Task: estimate the DFT-r2SCAN result for LaAu4Ga3 intermetallic (space group P4/mmm).
Answer: lattice parameter a 4.496 Å and c lattice constant 7.967 Å

Q: What does DFT-r2SCAN give for PtAgHg3Cu3 intermetallic (space group Pmmm)?
A: The mass density is 13.98 g/cm^3, the mean nearest-neighbour (NN) spacing is 2.774 Å, the lattice parameter a is 3.765 Å, the b-axis lattice constant is 4.170 Å, the c lattice constant is 8.286 Å and the avg. distance from Hg to its 12 NNs is 2.857 Å.

Q: What does DFT-HSE06 give for a chlorine atom occupying a bromine lattice site (3-fold site) in Ba4 Br5 Sb1 (space group C2/m) (1 of 15 replaced)?
A: The calculated width of the largest electronic gap close to E_F is 2.324 eV and the calculated energy gap between occupied and unoccupied states is 2.324 eV.

Q: What does DFT-r2SCAN give for the (001) surface of Ti5O2 (space group C2/c) (10.7 Å film)?
A: The average DOS within approximately ±0.2 eV of the Fermi level is 0.735 states/eV per atom.

Task: estimate the DFT-r2SCAN result for an iron atom occupying a platinum lattice site (next to 6 Zn) in La2Pt5Zn5 intermetallic (space group Pmmm) (1 of 10 replaced).
Answer: energy of substitution 2.02 eV

Q: What does revTPSS give for lanthanum tungsten oxide (La2W3O12) (space group C2/c) (remark: doubtful: it includes the strain energy of another functional's geometry)?
A: The formation enthalpy is -2.51 eV/atom.
In the lab, La2W3O12 (C2/c) shows a formation enthalpy of -4540 kJ/mol, or -2.768 eV/atom.

Q: What does PET-OMat-S (machine-learned potential) give for Ge1 Ir2 Mg4 Si1(11-20) (space group P-6m2) (t_film = 6.3 Å)?
A: The surface energy per unit area is 1.16 J m⁻².

Q: What does DFT (LDA) give for Cd3 S2 Te1(11-20) (space group P3m1) (t_film = 10.7 Å)?
A: The electron affinity is 4.64 eV.

Q: What does DFT-r2SCAN give for a neutral Ta vacancy (site 1 of 3) in Ta5Mo4Fe (space group P4/mmm) (40-atom cell, from the pure elements)?
A: The E_form is 5.01 eV.

Q: What does PET-OMat-S (machine-learned potential) give for Hf4FePt intermetallic (space group P4/mcc)?
A: The formation enthalpy is -0.49 eV/atom.

Task: estimate the DFT-PBEsol result for TiAu2Ga intermetallic (space group P4/mmm).
Answer: average DOS within approximately ±0.4 eV of the Fermi level 0.691 states/eV per atom, spin polarization P close to the Fermi level 0.89 % and highest spin magnetic moment among all atomic sites 0.602 μ_B

Q: What does DFT-PBEsol give for a neutral molybdenum-on-vanadium antisite defect in V3Mo4 intermetallic (space group R-3) (Mo-rich limit, 28-atom supercell)?
A: The E_form is -0.19 eV.

Q: What does DFT-HSE06 give for the (110) surface plane of Ag4CuIn intermetallic (space group P4/mmm) (t_film = 6.3 Å) (remark: doubtful: it includes the strain energy of another functional's geometry)?
A: The surface energy per unit area is 0.81 J m⁻².

Task: estimate the rev-vdW-DF2 result for the (010) surface plane of La2PtPd2 intermetallic (space group Immm) (t_film = 13.3 Å).
Answer: vacuum work function 3.64 eV

Task: estimate the DFT-PBEsol result for manganese iron cobalt silicide (Mn3Fe3Co5Si5) (space group R3m).
Answer: average DOS within approximately ±0.4 eV of the Fermi level 0.540 states/eV per atom, spin polarization P close to the Fermi level 76.36 % and highest spin magnetic moment among all atomic sites 2.746 μ_B

Task: estimate the DFT-PBEsol result for Mg2CdZnSe4 (space group P3m1).
Answer: θ_D from the mean sound velocity 220.9 K